Computed values

AgBSe2 in P2_1, No. 4 by hybrid DFT (HSE06) => calculated monolayer band gap 2.19 eV
KInGe2Cl8 in P-1, No. 2 by hybrid DFT (HSE06) => calculated monolayer band gap 4.35 eV